Calculated properties

GGA-PBEsol run on (11-20) trigonal TiW2 surface (P-3m1), thickness t = 4.4 Å finished: surface energy = 2.95 J/m2
r²SCAN run on MgSiO3 (R3c), (11-20) surface, 4.8 Å film finished: surface energy = 1.32 J/m2
GGA-PBE run on (11-20) trigonal Ga2AlP2As surface (P3m1), thickness t = 7.9 Å finished: surface energy = 0.71 J/m2
r²SCAN run on ScGaN2 (P3m1), (11-20) surface, 6.7 Å film finished: surface energy = 1.49 J/m2
PET-OMAD-S (machine-learned potential) run on (11-20) 211 MAX phase Nb2AlC surface, thickness t = 7.7 Å finished: surface energy = 2.66 J/m2
PET-OMat-S+D3(BJ) (machine-learned potential) run on (110) chalcopyrite CuInS2 surface (I-42d), thickness t = 5.8 Å finished: surface energy = 0.67 J/m2
r²SCAN run on (001) B20 FeSi surface, thickness t = 8.8 Å finished: surface energy = 2.04 J/m2
PET-OMat-S (machine-learned potential) run on (100) orthorhombic La3Sn7 surface (Cmmm), thickness t = 6.8 Å finished: surface energy = 0.73 J/m2
PET-OMAD-S+D3(BJ) (machine-learned potential) run on (010) orthorhombic In2GaAsSb2 surface (Imm2), thickness t = 13.5 Å finished: surface energy = 0.67 J/m2
rSCAN run on ScAlN2 (R3m), (11-20) surface, 6.6 Å film (remark: doubtful: it includes the strain energy of another functional's geometry) finished: surface energy = 1.58 J/m2
MACE-MPA-0 (machine-learned potential) run on AgCu2Al3O6 (C2/m), (100) surface, 12.9 Å film finished: surface energy = 2.28 J/m2
GGA-PBEsol run on NaAgClBr (R3m), (11-20) surface, 8.1 Å film finished: surface energy = 0.25 J/m2
GGA-PBEsol run on Ga4PAs3 (R3m), (11-20) surface, 10.1 Å film (remark: doubtful: it includes the strain energy of another functional's geometry) finished: surface energy = 0.74 J/m2
GGA-PBEsol run on FeTa2O6 (P42/mnm), (100) surface, 4.8 Å film finished: surface energy = 1.12 J/m2
PET-MAD-S 1.6 (machine-learned potential) run on MgZn3O4 (P3m1), (11-20) surface, 6.5 Å film finished: surface energy = 1.25 J/m2
WC run on (311) face-centered cubic Mg surface, thickness t = 9.5 Å (remark: doubtful: it includes the strain energy of another functional's geometry) finished: surface energy = 0.80 J/m2; vs experiment: Mg (P63/mmc): mean surface energy = 0.79 J/m²
r²SCAN run on (010) monoclinic NiAl3 surface (C2/m), thickness t = 6.9 Å (remark: doubtful: it includes the strain energy of another functional's geometry) finished: surface energy = 1.29 J/m2
GGA-PBE run on CdHgTe2 (P3m1), (11-20) surface, 6.9 Å film (remark: doubtful: it includes the strain energy of another functional's geometry) finished: surface energy = 0.19 J/m2
GGA-PBE run on (110) tetragonal ordered Ta0.5Nb0.5Ru surface (P4/mmm), thickness t = 4.3 Å (remark: doubtful: it includes the strain energy of another functional's geometry) finished: surface energy = 2.44 J/m2
rev-vdW-DF2 run on In2AsSb (Pmn21), (100) surface, 6.8 Å film (remark: doubtful: it includes the strain energy of another functional's geometry) finished: surface energy = 0.53 J/m2
r²SCAN run on (10-10) trigonal AgCu2 surface (P-3m1), thickness t = 11.7 Å finished: surface energy = 1.15 J/m2
r²SCAN run on (010) orthorhombic NiSi surface (Pmmn), thickness t = 6.5 Å (remark: doubtful: it includes the strain energy of another functional's geometry) finished: surface energy = 1.79 J/m2
SevenNet-l3i5 (machine-learned potential) run on (110) orthorhombic CrB4 surface (Immm), thickness t = 4.9 Å finished: surface energy = 2.31 J/m2
PW91 run on (100) tetragonal GeO2 surface (P43212), thickness t = 10.0 Å (remark: doubtful: it includes the strain energy of another functional's geometry) finished: surface energy = 0.50 J/m2
GGA-PBE run on ferrite (Fe), (001) facet, thickness t = 5.7 Å finished: surface energy = 2.59 J/m2; vs experiment: Fe (α (bcc), Im-3m): mean surface energy = 2.2 J/m²
GGA-PBEsol run on (10-11) rhombohedral GeSb2Te4 surface (R-3m), thickness t = 3.7 Å finished: surface energy = 0.43 J/m2
PET-OMat-S (machine-learned potential) run on (0001) hexagonal close-packed Zn surface, thickness t = 21.6 Å finished: surface energy = 0.41 J/m2; vs experiment: surface energy = 0.575 J/m² (hcp, single crystal, (0001) face, cleavage)
GGA-PBEsol run on (010) orthorhombic SiO2 surface (Pna21), thickness t = 10.6 Å finished: surface energy = 2.02 J/m2; vs experiment: SiO2 (phase not stated): mean surface energy = 0.287 J/m²
GGA-PBE run on (110) cubic CaSO4 surface (F-43m), thickness t = 9.1 Å finished: surface energy = 0.39 J/m2
PBEsol+D3(BJ) run on (010) orthorhombic In3PAsSb surface (Imm2), thickness t = 6.5 Å (remark: doubtful: it includes the strain energy of another functional's geometry) finished: surface energy = 0.82 J/m2
MACE-MPA-0 (machine-learned potential) run on (100) tetragonal RuO2 surface (P42/mnm), thickness t = 6.7 Å finished: surface energy = 1.33 J/m2
GGA-PBEsol run on (0001) trigonal Te surface (P3121), thickness t = 11.9 Å finished: surface energy = 0.33 J/m2